Calculated properties

r2SCAN meta-GGA gives Sn2InSr (P4/mmm) a net magnetic moment of 0.00 μB/atom.
r2SCAN+rVV10 gives SrBeSi (P63/mmc) a net magnetic moment of 0.00 μB/atom.